First-principles data

Calculations on hexagonal Nb<sub>2</sub>BGe (P6<sub>3</sub>/mmc) with DFT (r2SCAN) (remark: doubtful) yield a density of states N(E) averaged over approximately E<sub>F</sub> ± 0.4 eV of 0.456 states/eV per atom.
Calculations on the (110) tetragonal Ga<sub>2</sub>GeSe surface (I-42d) (10.1 Å thick film) with DFT (r2SCAN) yield a computed E<sub>g</sub>^dir of 1.091 eV.
Calculations on Ag4CuAuV2Te8 (I-4m2) with PBEsol+DMFT yield a maximum dynamically screened moment of a d shell in the paramagnetic state of 0.130 μ_B and a largest instantaneous d-electron local moment of 1.874 μ_B.
With r2SCAN+rVV10, we obtain for a neutral W-on-Te antisite in WMo3Se6Te2 (Imm2) (24-atom cell) a computed highest occupied to lowest unoccupied eigenvalue gap of 0.000 eV.
With hybrid DFT (HSE06), we obtain for orthorhombic ScGe<sub>2</sub> (Cmcm) (remark: doubtful) a density of states N(E) averaged over approximately E<sub>F</sub> ± 0.4 eV of 0.305 states/eV per atom.
With DFT (r2SCAN), we obtain for orthorhombic Sr<sub>2</sub>CaAu (Pnma) a volume per atom of 38 Å³/atom.
With hybrid DFT (HSE06), we obtain for the (010) triclinic Au<sub>3</sub>Ge<sub>2</sub> surface (P-1) (15.8 Å thick film) (remark: doubtful: it includes the strain energy of another functional's geometry) a surface energy γ of 0.6 J/m2.
With hybrid DFT (HSE06), we obtain for monoclinic TlIn<sub>2</sub>N<sub>3</sub>O<sub>6</sub> (C2) an electron effective mass of 0.94 mₑ.
Calculations on RbCdSbBr5Cl (P1, triclinic) with DFT (r2SCAN) yield an electron effective mass of 1.14 mₑ.
With r2SCAN+D3(BJ)-ATM, we obtain for a neutral Li interstitial in NaAlP2S6 (Fdd2) (40-atom cell, from the pure elements) a formation enthalpy of -0.3 eV.
With DFT (r2SCAN), we obtain for tetragonal Co<sub>3</sub>PdNi<sub>3</sub> (I4mm) a density of states N(E) averaged over approximately E<sub>F</sub> ± 0.2 eV of 0.944 states/eV per atom, a spin polarization near E<sub>F</sub> of -68.42 % and a largest on-site spin moment of 2.060 μ_B.
Calculations on the (110) orthorhombic Sc<sub>2</sub>Cu<sub>2</sub>Sn surface (Cmmm) (11.9 Å thick film) with DFT (r2SCAN) yield a vacuum work function of 3.4 eV.
Calculations on Ni replacing Zn (Ni<sub>Zn</sub>) in tetragonal La<sub>2</sub>FeZnC (P4/mmm) (site fraction 1/6) with hybrid DFT (HSE06) (remark: doubtful: the cells may be in different spin or electronic states, so their differences needn't come from the stated change) yield a density of states N(E) averaged over approximately E<sub>F</sub> ± 0.4 eV of 0.526 states/eV per atom.
Calculations on the (010) orthorhombic In<sub>2</sub>PAs surface (Pmc2<sub>1</sub>) (21.9 Å thick film) with HLE17 yield a computed E<sub>g</sub>^dir of 0.758 eV.
With DFT (PBEsol), we obtain for hexagonal Ti<sub>6</sub>CuTeSe (P-6) an E<sub>form</sub> of -0.5 eV/atom.
With hybrid DFT (HSE06), we obtain for a neutral S-site vacancy (V<sub>S</sub>) in monoclinic CuIn<sub>2</sub>S<sub>2</sub>Se<sub>2</sub> (C2) (35 atoms/cell) a density of states N(E) averaged over approximately E<sub>F</sub> ± 0.4 eV of 0.461 states/eV per atom.
With hybrid DFT (HSE06), we obtain for the (110) tetragonal Pb<sub>4</sub>CdS<sub>5</sub> surface (I4) (19.4 Å thick film) a surface energy γ of 0.2 J/m2.
With optPBE-vdW, we obtain for cubic V<sub>4</sub>SbSe<sub>8</sub> (F-43m) (remark: doubtful: it includes the strain energy of another functional's geometry) an E<sub>form</sub> of -0.6 eV/atom.
Calculations on Pb replacing Al (Pb<sub>Al</sub>) in orthorhombic RuAl<sub>2</sub> (Fddd) (site fraction 1/32) with hybrid DFT (HSE06) yield an energy of substitution of 3.7 eV.
Calculations on a neutral Cu-site vacancy (V<sub>Cu</sub>) in trigonal Ti<sub>2</sub>Ni<sub>3</sub>Cu (P-3m1) (36-atom host supercell, chemical potentials taken from the elemental phases) with AM05 (remark: doubtful: it includes the strain energy of another functional's geometry) yield a formation enthalpy of 2.0 eV.
Calculations on the (110) surface of Y3Pd2Al (P4/mmm) (4.9 Å film) with AM05 yield a computed electronic band gap of 0.0 eV.
With optB86b-vdW, we obtain for Sn substituting for Ta (3-fold site) in Ba5Ta4O15 (P-3m1) (1 in 4) a total spin moment m<sub>s</sub> of the cell of 1.001 μ_B and a largest on-site spin moment of 0.278 μ_B.
With r2SCAN+rVV10, we obtain for Ta replacing Ge (Ta<sub>Ge</sub>) in spinel Ni<sub>2</sub>GeO<sub>4</sub> (site fraction 1/4) an energy of substitution of -2.0 eV.
With DFT (r2SCAN), we obtain for a neutral Pt vacancy in PtAs (P-3m1) (36-atom cell, As-rich) a formation enthalpy of 1.8 eV.